DFT results

Crystal, Symmetry, Case, lab value, Functional, Remark, Result
TiSnF8, -, "sheet, -1% biaxial strain in its plane", -, DFT (PBE), -, "energy relative to the unstrained structure 2.499 meV per atom; average in-plane stress σ2D (+ tensile, − compressive) -1.145 N/m"
K₂SeBr₆ (potassium hexabromoselenate(IV)), Fm3̄m, uniaxially strained by -1% along [111], -, PBE+D3, doubtful, me* 0.35 mₑ
α-stannous oxide, -, -, -, PBE+D3(BJ), -, DOS within ~0.2 eV of EF 0.036 states/eV per atom; energy relative to the Cmc21 phase -123.6 meV per atom
CaO₆Ru₂Sr, Imm2, -, -, revPBE, -, magnetic moment per atom 0.37 μB/atom
Cd₂Se₂SnTe, P3m1, external pressure of 1.5 GPa, -, PET-MAD-S 1.6 (machine-learned potential), -, volume 25.4 A^3/atom
tetragonal barium titanium oxide, P4mm, -, "smallest direct gap = 3.13 eV (tetragonal, single crystal, 298 K, from k^2 extrapolation, optical absorption edge)", revPBE, -, calculated direct band gap 2.252 eV
NbOBr₃ (niobium(V) oxybromide), C2/m, with the lattice vectors of PaOBr₃, -, r2SCAN meta-GGA, doubtful, me* 4.14 mₑ
Pb4Sn2Ta2O13, Imm2, -, -, DFT (PBEsol), -, hole effective mass (harmonic mean over directions) 1.236 mₑ